Computed values

Q: What does DFT-PBEsol give for RbCa2O6I [R-3]?
A: The Hill shear modulus is 34.74 GPa, the E_VRH is 88.60 GPa, the single-crystal elastic constant C11 is 125.9 GPa, the single-crystal elastic constant C12 is 52.19 GPa, the single-crystal elastic constant C13 is 27.93 GPa and the single-crystal elastic constant C33 is 125.3 GPa.

Task: estimate the DFT-PBEsol result for Ti2AgCu [P4mm].
Answer: single-crystal elastic constant C13 118.2 GPa, single-crystal elastic constant C33 181.9 GPa, single-crystal elastic constant C44 92.55 GPa, Hill-averaged Poisson ratio 0.307, speed of sound (longitudinal, polycrystalline) 5.499 km/s and v_t (polycrystal) 2.901 km/s